amorphous SnO2, one Kr atom, at one cell's lowest site, centred 2 Å from the nearest atom of the undisturbed glass, closest contact Kr to O 2.74 Å by rev-vdW-DF2 on r²SCAN+rVV10 geometries (remark: not checked against measurements; a learned potential made the glass; bonds of the glass change) → incorporation energy relative to the isolated gas species (negative if bound) 2.59 eV